Simulation summary

* diamond cubic Si in Fd-3m, Cu on Si's site, charge -2, spin 1/2, about Cs symmetry, nucleus: Si with 4 Si at 2.36 to 2.37 Å, 2.37 Å from the atom with the most spin, mean of 2 alike: PBEsol on HSE06 geometries spin density integrated over the atom's Voronoi cell 0.029 electrons